Compound	Space group	Case	Method	Remark	Result
interstitial Co in amorphous CaMgSi2O6	-	in the -1 charge state, mean over the most stable site of each cell	r2SCAN meta-GGA	a learned potential made the glass	QTAIM charge of Co 0.39 e; total spin magnetic moment 2 Bohr magnetons
the Σ3 (22-1)/(001)[1-10] asymmetric tilt grain boundary in bcc Ta	-	-	r2SCAN meta-GGA	-	minimum Ta-Ta internuclear distance 2.55 Å
L12 Rh3Ta	Pm-3m, no. 221	r²SCAN geometry	HSE06 hybrid DFT	-	Sharvin conductance per unit area through the (001) plane 0.669 ×10¹⁵ S/m²; Sharvin conductance per unit area through the (110) plane 0.651 ×10¹⁵ S/m²; Sharvin conductance per unit area through the (111) plane 0.658 ×10¹⁵ S/m²
Ti-site Co at the (011) twin boundary in the C54 phase of TiSi2	-	1.13 nm² of boundary area per solute atom, cell axes in order of increasing length a, b, c	RPBE	not checked against measurements	min E_seg vs. substitutional solute in bulk TiSi2 (E_seg < 0: segregation favored) 0.03 eV